Formula, Symmetry, Method, Remark, net magnetization [Bohr magnetons per atom]
PtTeSe, P3m1, optB86b-vdW, -, 0.00
BaSrSn, P4/nmm, r2SCAN, -, 0.00
high-pressure orthorhombic FeP4, -, PBE, -, 0.00
K2NbI4F2, I4/mmm, r2SCAN+rVV10, -, 0.00
TiMoSn, P63/mmc, r2SCAN, -, 0.57
YNi4P2, P42/mnm, r2SCAN, -, 0.00
LiCl·H2O, Cmcm, r2SCAN+rVV10, -, 0.00
LiTl9Mn3F24, P4/mmm, r2SCAN+U, the magnetic order is undecided, 0.08
Rb10Cd2O7, R-3, r2SCAN, -, 0.00
TiFeAs, P-62m, r2SCAN, -, 0.00
B4AsP3, P3m1, r2SCAN, -, 0.00
Rb2PtSe2, Cmc21, r2SCAN+rVV10, -, 0.00
PdReCl6, P-31c, r2SCAN+rVV10, -, 0.00
Au2BrCl, I41md, r2SCAN+D4, -, 0.00
Cu2SnS3, Imm2, r2SCAN+rVV10, -, 0.00
KCr2O4, Pmmn, r2SCAN+rVV10, the magnetic order is undecided, 0.71
Ca11N8, P-1, r2SCAN, -, 0.00
Sr2MnMoO6, P21/c, r2SCAN+U+rVV10, -, 0.00
Sr4HgSn2, R-3m, r2SCAN, -, 0.00
TmPt2Sn, Fm-3m, PBE, 4f moments left out, 0.00
MgMnNi4, F-43m, r2SCAN, -, 1.01
KAg4F4, Cmmm, PBE, -, 0.00
Cu2ZnGa2S5, C2, r2SCAN, -, 0.00
Ba4Pt2Sn, I-42d, r2SCAN, -, 0.00
TiBe4Al, F-43m, r2SCAN, -, 0.21
TlFeBr3, Immm, r2SCAN, -, 0.00
Zn3Ir4Te9, R3, r2SCAN, -, 0.00
trirutile Li2CrF6, -, PBE, -, 0.22
ZrAl3-type MnPd3, -, r2SCAN, -, 0.00
FeCoIr2, Fm-3m, r2SCAN, -, 1.89
NaCo2O4, C2/m, r2SCAN+U, -, 0.00
MnO(SO4), C2/c, r2SCAN+rVV10, -, 0.00